Task: estimate the r2SCAN meta-GGA result for an O atom (bonded to 4 In; 3.72 Å from the defect) at an O vacancy (charge +2; the missing O was bonded to 3 In; nearest metals In at 2.3 Å, In at 2.7 Å, In at 2.8 Å, Zn at 2.9 Å and Zn at 3.0 Å) in a-In-Zn-O (cation ratio In:Zn = 2:1) (remark: not checked against measurements; a learned potential made the glass; includes a lasting rearrangement of the glass; without the cell's charged background, about 0.2 eV higher per unit of positive charge; with the core hole its sign may differ).
Answer: initial-state O 1s binding energy relative to the average for oxygen in the defect-free film 0.31 eV and initial-state O 1s core-level binding energy shift relative to the same atom in the defect-free structure 0.20 eV

Task: estimate the r2SCAN meta-GGA result for W migration by the interstitial mechanism in HfB2 (space group P6/mmm) (remark: not checked against measurements; may not be converged with the cell's size; a lower path may be missing).
Answer: dissolution energy of W at the rate-limiting saddle point (reference: bulk tungsten) 16.20 eV

Q: What does r²SCAN + Landauer transport give for Mg at the Σ3 (112)[1-10] symmetric tilt grain boundary in fcc Ir (substituting for Ir, 5.52 solute atoms per nm²) (remark: this method missed its lab check on pure metals' clean boundaries; may not be converged)?
A: The change in specific resistance relative to the clean grain boundary is 0.503 fΩ m², the RA product is 1.08 fΩ m², the average probability of electron reflection is 68.3 % and the Landauer conductance per unit cross-sectional area is 0.6339 ×10¹⁵ S/m².

Task: estimate the ωB97M-V/SMD//B3LYP-D4 with 12 explicit outer waters result for [Cd(C6H5O2)(H2O)4]⁺ = [Cd(C6H4O2)(H2O)3] + H2O + H⁺ (aqueous) (ligand, in any protonation state: catecholate) (remark: this method missed its lab check; the method's mean absolute error on like measurements is 1.6 log units).
Answer: ionisation constant pKa at 25 °C 7.5 and ΔrG° at 25 °C 42.8 kJ mol⁻¹

Task: estimate the DFT (PBEsol) result for the band of the rock of SiH3 bonded to N (mixed with the bend of NH bonded to two Si; one mode per cell) at the reacting site after the step N-H* + SiH3(NiPr2) → N-SiH3* + HNiPr2 on β-Si3N4(0001) with 6.0 NH2 and 6.0 NH per nm² (1.5 nm² cell) (remark: such values missed their lab check in r2SCAN+rVV10; the product may have lower forms).
Answer: band position (harmonic approximation) 711 cm-1

Q: What does ωB97X-D3(BJ) give for the gas-phase ligand-exchange TS for TiHF3 + SiH4 → TiH2F2 + SiH3F (singlet path)?
A: The r_Ti–F (breaking bond) is 1.99 Å, the MBO(Ti–F) for the breaking bond is 0.39, the r_Si–H (breaking bond) is 1.71 Å, the MBO(Si–H) for the breaking bond is 0.42, the d(Ti–H) of the forming bond is 1.76 Å and the MBO of the forming Ti–H bond is 0.55.

Q: What does r2SCAN meta-GGA give for O_i migration in V2AlC (space group P6_3/mmc) (at the highest saddle for diffusion within the (001) plane, O next to 2 Al and 1 V)?
A: The net Bader charge of oxygen is -1.66 e and the QTAIM atomic basin volume of O is 11.3 Å³.

Q: What does ωB97M-V with measured sublimation enthalpies and rev-vdW-DF2's formation energy of the solid give for TiSi(s) formation via Ti(C6H6)2(g) + 3 SiH2Cl2(g) → TiSi(s) + 2 C6H6(g) + 2 SiHCl3(g) + 2 H2(g) (remark: this method missed its lab check)?
A: The ΔH_298K for the reaction is -2.61 eV.

Task: estimate the r²SCAN on r²SCAN+rVV10 geometries result for a surface Zn atom (bonded to 4 O; 1.3 Å below the adsorbate-free surface's top heavy atom) beside adsorbed atomic O on hydroxylated wurtzite ZnO(0001) surface with 5.6 OH per nm² in bridge sites (coverage 0.92 per nm²) (remark: the slab has an unscreened polarization field; a bond of the surface opens).
Answer: ground-state Bader charge of Zn 1.29 e and Bader atomic charge q(Zn) in the core-hole final state, hole charge counted 1.85 e

Task: estimate the DFT (PBEsol) result for Mg diffusion along the Σ17 (410)[001] symmetric tilt grain boundary in fcc Cu (remark: the same calculation in r2SCAN missed its lab check; may depend on the cell's width).
Answer: Arrhenius activation energy for diffusion along [001], including any point-defect formation term 1.48 eV, activation energy in the easiest direction minus the bulk value -0.40 eV and minimum Qgb plus segregation energy, relative to lattice diffusion -1.43 eV

Task: estimate the PBEsol on HSE06 geometries result for an O vacancy with added H and OH (charge 0; 0.2 Å into the amorphous SiO2 from the Si0.75Ge0.25/SiO2 interface at the channel's upper face; nearest its centre are O at 1.0 Å, H at 1.2 Å and Si at 1.5 Å) in a stack of HfO2/SiO2 dielectric stack on the (001) surface of Si0.75Ge0.25 constrained in plane to the Si lattice constant (remark: atoms' shifts narrowly missed their lab check; one small model of the interface; the alloy is an ordered stand-in).
Answer: initial-state Si 2p binding energy shift due to the defect, for a single atom 1.5 Å from the defect centre -0.48 eV, initial-state O 1s binding energy shift due to the defect, for a single atom 1.7 Å from the defect centre 0.04 eV, initial-state Si 2p binding energy shift due to the defect, for a single atom 2.7 Å from the defect centre 0.11 eV, initial-state Ge 2p binding energy shift due to the defect, for a single atom 2.8 Å from the defect centre -0.06 eV, initial-state Si 2p binding energy shift due to the defect, for a single atom 2.9 Å from the defect centre -0.07 eV and initial-state Si 2p binding energy shift due to the defect, for a single atom 3.2 Å from the defect centre 0.01 eV

Task: estimate the HSE06 hybrid DFT result for a Ta substitutional on In in InAlP2 (space group P-4m2) (with the pure elements as reservoirs) (remark: a hybrid suits this metal reservoir poorly; not checked against measurements).
Answer: energy of defect formation with the Fermi level at the gap centre 1.60 eV, most stable charge state with the Fermi level at midgap 1 e, ΔEf(q = +2) with the Fermi energy at the VBM 0.04 eV, ΔEf(q = +1) with the Fermi energy at the VBM 0.47 eV, ΔEf(q = 0) with the Fermi energy at the VBM 1.64 eV and ΔEf(q = -1) with the Fermi energy at the VBM 3.91 eV